Computed values

| formula | system | method | electron band mass [mₑ] | experimental value |
|---|---|---|---|---|
| 4H-ZnS | shear strain of +5.4% between the [0001] and [1-100] directions | optB88-vdW | 0.16 | unstrained ZnS (phase not stated): electron mass = 0.28 m_e (300 K) |